First-principles data

When Zn₂Ag₂Al (I4/mmm, no. 139) is calculated with PBEsol, the (ρλ)_ab is 7.732 10⁻¹⁶ Ω m², the c-axis resistivity–mean free path product is 10.14 10⁻¹⁶ Ω m², the Poisson's ratio (Hill) is 0.371, the v_L (polycrystal) is 4.187 km s⁻¹, the S-wave velocity of the polycrystalline material is 1.897 km s⁻¹ and the θ_D from the mean sound velocity is 255.2 K.
When Ca2SrMg (Cmmm) is calculated with r2SCAN, the average volume per atom is 41 Å^3/atom.
We ran HSE06 on Ca₂AuAg (Fm3̄m, no. 225) and found that its theoretical energy band gap is 0.0 eV.
We ran PBEsol on Y2PtCu (P4/mmm) (remark: without LO-TO splitting) and found that its highest optical phonon frequency at Γ is 179 cm-1.
When ordered Ge₀.₁₂₅Si₀.₈₇₅ (Cm, no. 8) (-2.4% (001) biaxial strain) is calculated with GFN1-xTB (tight binding) (remark: without LO-TO splitting), the highest optical phonon frequency at Γ is 470 cm-1.
When KY₂FeO₆ (R3̄, no. 148) is calculated with CHGNet 0.3.0+D3(BJ) (machine-learned potential), the arithmetic mean of the Voigt and Reuss shear moduli is 27.20 GPa, the VRH Young's modulus is 72.23 GPa, the second-order elastic constant C11 is 153.1 GPa, the second-order elastic constant C12 is 72.44 GPa, the second-order elastic constant C13 is 27.73 GPa and the second-order elastic constant C33 is 98.88 GPa.
When trihafnium tetranitride (R3̄m, no. 166) is calculated with PBEsol, the E_form is -1.8 eV per atom.
We ran r2SCAN on barium indium oxide (P4/mmm, no. 123) (remark: doubtful) and found that its hole effective mass (harmonic mean over directions) is 0.846 m0.